Computed values

[r²SCAN] Mn substituting for Sc at the coincidence interface of Al3Sc(111) with Ti-terminated TiN(111), substituting for Sc 1.3 Å from the interface plane, one solute atom per 0.87 nm², matched at 1:4 surface cells, rotated by 0°, TiN strained by -3.4% and -3.4% (remark: not checked against measurements; an idealized interface, with no sites tried inside the TiN): ΔE_seg from a substitutional site in bulk Al3Sc (negative = attractive) = -0.88 eV
[RPBE] substitutional P_Sc at the coincidence boundary between Al3Sc (111) and N-terminated wz-AlN (000-1), one solute atom per 1.16 nm², matched at 4:13 surface cells, rotated by 13.9°, AlN strained by 3.2% and 3.2% (remark: not checked against measurements; an idealized interface, with no sites tried inside the AlN; the solute relaxes over 1 Å off that site): solute segregation energy to the energetically preferred site from a substitutional site in bulk Al3Sc (negative if bound) = -1.51 eV